1. α-cristobalite SiO2(101) with 4.9 single silanols per nm², band of the Si-O stretch of OH bonded to Hf and Si (one mode per cell) at the reacting site after the step O-HfCl3* + H2O2 → O-HfCl2(OOH)* + HCl (earlier: HfCl4 binds at O-H and loses Cl as HCl), 1.6 nm² cell: r²SCAN+rVV10 (remark: such values missed their lab check in r2SCAN+rVV10; the product may have lower forms; less sure, as it couples to atoms that were held) ν̃_harm 828 cm⁻¹, harmonic freq. (deuterated, H → D) 812 cm⁻¹